DFT results

Formula & System & Method & Remark & s contribution to the local spin moment in the PAW sphere [electrons] & l = 1 projected spin population in the atom's PAW augmentation sphere [electrons] & d component of the site-projected spin magnetisation (PAW sphere) [electrons] \\
\hline
low-density amorphous structure of InGaZnO$_{4}$ at 5.24 grams per cubic centimetre & In atom (neighbours O at 2.08, 2.16, 2.17 and 2.20 Å; nearest metal In at 2.93 Å; 2.22 Å from the defect) with the most spin in its sphere at an O vacancy (charge +1; the missing O was bonded to 1 In and 2 Zn; nearest metals Zn at 2.0 Å, In at 2.2 Å, Zn at 2.9 Å, Ga at 3.1 Å and Ga at 3.3 Å) & LAK on r2SCAN geometries & a learned potential made the glass; it may ionize in a larger cell; this form is never the stable one in HSE06 & 0.116 & 0.043 & 0.003 \\